Simulation summary

tetragonal InTlP₂ (I-42d) / HSE06 / computed smallest valence-to-conduction band separation at the same k-point: 0.41 eV / computed Eg (with SOC): 0.37 eV
rhombohedral Nb₃Bi₂BaTlO₁₂ (R32) / r2SCAN / heat of formation: -2.35 eV per atom
CsZr8Ga2Si4As2 (Cmmm) / r2SCAN / heat of formation: -0.96 eV per atom
hexagonal BeNi₅Ge₃ (P6₃/mcm), (10-10) surface, slab: large / RPBE / RPBE adsorption energy of H: -0.23 eV / RPBE adsorption energy of S: -0.75 eV / difference in energy of adsorption (H minus S) at the GGA-RPBE level: 0.52 eV
alpha-LiGaO2 (R-3m) / an optimally tuned hybrid (PBE-based, with a spin-orbit correction) / computed direct–fundamental bandgap difference (optimally tuned hybrid functional): 0.19 eV
orthorhombic WTa₂Si₂N₆ (Cmcm) / r2SCAN / compression modulus: 296 GPa
rhombohedral LuTlF₆ (R-3) / r2SCAN / magnetic moment: 0.00 Bohr magnetons per atom
rhombohedral Ac₃CsSb₂S₂ (R-3m) / HSE06 / computed Eg: 0.83 eV
NbGe2 (Fddd) / r2SCAN / heat of formation: -0.30 eV per atom [expt.: NbGe2 (hexagonal, P6222): formation enthalpy = -87.1 kJ/mol, or -0.301 eV/atom (298 K, derived from disproportionation temperature and thermodynamic data)]
cubic B₄AsP₃ (P-43m), (1 1 0) surface / r²SCAN+rVV10 / surface energy σ: 2.15 J/m²
tetragonal Al₂ZnGeAs₄ (I-42m) / HSE06 / heat of formation: -0.41 eV per atom
cubic BaCs₂SiO₄ (P2₁3) / r2SCAN / magnetic moment: 0.00 Bohr magnetons per atom
trigonal Hf₂KBTe₂ (P-3m1) / r2SCAN / compression modulus: 66 GPa
tetragonal AlAuCu₂ (I4/mmm), NSP calculation / r2SCAN / volume per atom: 13.6 Å^3/atom
rhombohedral Ti₃RbN₄ (R-3m) / PBEsol / ρ: 5.24 g/cm3 / signed distance to the hull of all other phases (positive above): 81 meV per atom / N(EF): 0.32 per eV per atom
tetragonal Cu₂NdSr₂O₇ (I4/mmm) / r2SCAN (remark: 4f moments left out) / magnetic moment: 0.00 Bohr magnetons per atom